Computed values

Formula, System, Functional, Remark, Result
a-InGaO (In:Ga = 2:1), "Ga atom (bonded to 5 O; 3.84 Å from the defect) at an O vacancy (charge +2; the missing O was bonded to 2 In and 2 Ga; nearest metals In at 1.8 Å, Ga at 2.1 Å, In at 2.2 Å, Ga at 2.6 Å and Ga at 3.4 Å)", DFT-r2SCAN, such values missed their lab check; a learned potential made the glass; includes a lasting rearrangement of the glass, ⁷¹Ga C_Q -16.3 MHz; quadrupolar asymmetry 0.82
a-InGaO (In:Ga = 1:1), "Ga atom (bonded to 5 O; 3.67 Å from the defect) at an O vacancy holding two H (charge +2; as one H on metal and a hydroxyl; the missing O was bonded to 2 In and 1 Ga; nearest metals Ga at 1.8 Å, In at 2.3 Å, In at 2.9 Å, In at 3.7 Å and Ga at 3.7 Å)", HSE06 on r2SCAN geometries, such values missed their lab check; a learned potential made the glass, ⁷¹Ga C_Q -14.4 MHz
non-crystalline In–Ga–Zn oxide with [In]:[Ga]:[Zn] = 1:4:1, "Ga atom (bonded to 5 O; 3.44 Å from the defect) at an O vacancy (charge +2; the missing O was bonded to 1 In and 2 Ga; nearest metals Ga at 2.6 Å, In at 2.6 Å, Ga at 2.8 Å, Ga at 3.0 Å and Ga at 3.2 Å)", LAK on r2SCAN geometries, "such values missed their lab check; a learned potential made the glass; the sign means little, as η is near 1", ⁷¹Ga C_Q -15.4 MHz
non-crystalline In–Ga–Zn oxide with [In]:[Ga]:[Zn] = 10:1:1, "Ga atom (bonded to 4 O; to 5 O without the defect; 3.19 Å from the defect) at interstitial H (charge -1; as a hydroxyl; nearest metals In at 2.4 Å, In at 2.5 Å, In at 2.7 Å, In at 2.9 Å and Ga at 3.2 Å)", DFT-r2SCAN, "such values missed their lab check; a learned potential made the glass; it may ionize in a larger cell; metals trap two of the electrons, and in HSE06 such forms are almost never as stable as charge +1; includes a lasting rearrangement of the glass", ⁷¹Ga C_Q 29.2 MHz; quadrupolar asymmetry 0.62
amorphous InGaZnO4, "Ga atom (bonded to 4 O; 3.79 Å from the defect) at an O vacancy with one H 4.0 Å away (charge -1; as H on metal; the missing O was bonded to 1 In, 1 Ga and 1 Zn; the metals nearest to the vacant site are Ga at 1.4 Å, In at 1.7 Å, Zn at 2.2 Å, Zn at 3.3 Å and In at 3.5 Å)", HSE06 on r2SCAN geometries, "such values missed their lab check; a learned potential made the glass; metals trap two of the electrons, and in HSE06 such forms are almost never as stable as charge +1", ⁷¹Ga C_Q -9.7 MHz
amorphous Ga-Zn oxide (Ga:Zn = 1:1), "Ga atom (bonded to 4 O at 1.83 to 1.88 Å) (the higher in coupling of 2 such), defect-free, quenched sample 8", LAK on r2SCAN geometries, such values missed their lab check; a learned potential made the glass, ⁷¹Ga C_Q 13.3 MHz
amorphous In-Ga-Zn oxide (In:Ga:Zn = 1:3:6), "Ga atom (bonded to 4 O; 3.36 Å from the defect) at interstitial H (charge -1; as a hydroxyl; nearest metals Zn at 2.3 Å, Zn at 2.3 Å, Zn at 2.6 Å, Zn at 2.7 Å and In at 2.8 Å)", HSE06 on r2SCAN geometries, "such values missed their lab check; a learned potential made the glass; metals trap two of the electrons, and in HSE06 such forms are almost never as stable as charge +1", ⁷¹Ga C_Q -19.9 MHz
amorphous In-Ga-Zn oxide (In:Ga:Zn = 2:3:1), "Ga atom (neighbours O at 1.86, 1.87 and 1.87 Å; H at 1.64 Å; nearest metal Ga at 3.01 Å; 1.64 Å from the defect) at interstitial H (charge -1; as H on metal; nearest metals Ga at 1.6 Å, In at 1.9 Å, Ga at 2.9 Å, In at 3.3 Å and Ga at 3.4 Å)", DFT-r2SCAN, such values missed their lab check; a learned potential made the glass; usually not the lowest form at this charge; includes a lasting rearrangement of the glass, ⁷¹Ga C_Q -13.4 MHz; quadrupolar asymmetry 0.51
non-crystalline In–Ga–Zn oxide with [In]:[Ga]:[Zn] = 1:2:1, "Ga atom (bonded to 5 O at 1.89 to 1.97 Å), quenched, defect-free, sample ID 7", LAK on r2SCAN geometries, such values missed their lab check; a learned potential made the glass, ⁷¹Ga C_Q -9.8 MHz
a-GaZnO (Ga:Zn = 2:1), "Ga atom (bonded to 4 O; to 5 O without the defect; 2.49 Å from the defect) at an O vacancy holding one H (charge +1; as H on metal; the missing O was bonded to 2 Ga and 1 Zn; nearest metals Ga at 1.9 Å, Zn at 2.0 Å, Ga at 2.5 Å, Ga at 2.5 Å and Zn at 3.5 Å)", DFT-r2SCAN, such values missed their lab check; a learned potential made the glass; includes a lasting rearrangement of the glass, ⁷¹Ga C_Q -19.5 MHz; quadrupolar asymmetry 0.62
a-InGaO (In:Ga = 1:2), "Ga atom (with a share of the trapped electrons; neighbours O at 1.88, 1.96 and 2.00 Å; nearest metal In at 2.77 Å; 1.57 Å from the defect) at an O vacancy holding one H (charge -1; as H on metal; the missing O was bonded to 3 Ga; nearest metals Ga at 1.6 Å, In at 2.2 Å, Ga at 2.3 Å, Ga at 2.9 Å and Ga at 3.4 Å)", DFT-r2SCAN, "such values missed their lab check; a learned potential made the glass; metals trap two of the electrons, and in HSE06 such forms are almost never as stable as charge +1", ⁷¹Ga C_Q 23.8 MHz; quadrupolar asymmetry 0.62
a-InGaO (In:Ga = 1:5), "Ga atom (bonded to 4 O and 1 H; to 5 O without the defect; 1.89 Å from the defect) at an O vacancy with one H 3.2 Å away (charge -1; as H on metal; the missing O was bonded to 3 Ga; the metals nearest to the vacant site are Ga at 1.6 Å, In at 1.8 Å, Ga at 2.1 Å, Ga at 3.1 Å and Ga at 3.4 Å)", LAK on r2SCAN geometries, "such values missed their lab check; a learned potential made the glass; metals trap two of the electrons, and in HSE06 such forms are almost never as stable as charge +1", ⁷¹Ga C_Q -27.5 MHz
a-GaZnO (Ga:Zn = 5:1), "Ga atom (bonded to 4 O; 2.91 Å from the defect) at interstitial H (charge -1; as H on metal; nearest metals Zn at 1.7 Å, Ga at 1.7 Å, Zn at 2.5 Å, Ga at 2.9 Å and Ga at 3.1 Å)", LAK on r2SCAN geometries, such values missed their lab check; a learned potential made the glass; usually not the lowest form at this charge, ⁷¹Ga C_Q -18.4 MHz
a-GaZnO (Ga:Zn = 1:2), "Ga atom (neighbours O at 1.74, 1.76 and 1.79 Å; nearest metal Zn at 3.02 Å; 2.45 Å from the defect) at an O vacancy (charge +2; the missing O was bonded to 1 Ga and 2 Zn; nearest metals Zn at 2.4 Å, Ga at 2.4 Å, Zn at 3.0 Å, Zn at 3.2 Å and Zn at 3.5 Å)", DFT-r2SCAN, such values missed their lab check; a learned potential made the glass, ⁷¹Ga C_Q 66.9 MHz; quadrupolar asymmetry 0.23
non-crystalline In–Ga–Zn oxide with [In]:[Ga]:[Zn] = 1:3:2, "Ga atom (bonded to 4 O; 3.04 Å from the defect) at an O vacancy (charge 0; the missing O was bonded to 1 In and 2 Ga; nearest metals Ga at 1.6 Å, Ga at 1.8 Å, In at 2.5 Å, Ga at 3.0 Å and Zn at 3.2 Å)", HSE06 on r2SCAN geometries, such values missed their lab check; a learned potential made the glass, ⁷¹Ga C_Q 19.1 MHz
non-crystalline In–Ga–Zn oxide with [In]:[Ga]:[Zn] = 1:1:2, "Ga atom (bonded to 4 O; 3.92 Å from the defect) at an O vacancy with one H 3.7 Å away (charge -1; as H on metal; the missing O was bonded to 2 Ga and 1 Zn; the metals nearest to the vacant site are Zn at 1.4 Å, In at 1.9 Å, Zn at 2.3 Å, Ga at 3.0 Å and Zn at 3.3 Å)", LAK on r2SCAN geometries, "such values missed their lab check; a learned potential made the glass; metals trap two of the electrons, and in HSE06 such forms are almost never as stable as charge +1", ⁷¹Ga C_Q 16.0 MHz
non-crystalline In–Ga–Zn oxide with [In]:[Ga]:[Zn] = 3:2:1, "Ga atom (bonded to 5 O at 1.90 to 2.00 Å), quenched, defect-free, sample ID 3", LAK on r2SCAN geometries, such values missed their lab check; a learned potential made the glass, ⁷¹Ga C_Q 19.9 MHz
non-crystalline Ga2O3, "Ga atom (neighbours O at 1.82, 1.85 and 1.87 Å; H at 1.54 Å; nearest metal Ga at 3.08 Å; 1.54 Å from the defect) at an O vacancy holding one H (charge +1; as H on metal; the missing O was bonded to 3 Ga; nearest metals Ga at 1.8 Å, Ga at 2.1 Å, Ga at 2.4 Å, Ga at 3.2 Å and Ga at 3.5 Å)", LAK on r2SCAN geometries, such values missed their lab check; a learned potential made the glass, ⁷¹Ga C_Q -22.5 MHz; quadrupolar asymmetry 0.25